{"compound": "IGZO", "space_group": "P2/m", "system": "Os_Ga defect, Ga and Zn ordered in rows, charge +2, spin 1/2, about Cs symmetry, nucleus: O with 1 Os at 1.98 Å and 3 In at 2.25 to 2.28 Å, 1.98 Å from the atom with the most spin", "method": "HSE06", "integrated p spin density inside the atomic PAW sphere [electrons]": 0.038}
{"compound": "alpha-quartz silica", "space_group": "P3221", "system": "Ge_Si-O_i pair, charge -1, spin 1/2, about C1 symmetry, nucleus: O with 1 Si at 1.70 Å and 1 Ge at 1.91 Å, part of the defect and with the most spin", "method": "HSE06", "integrated p spin density inside the atomic PAW sphere [electrons]": 0.472}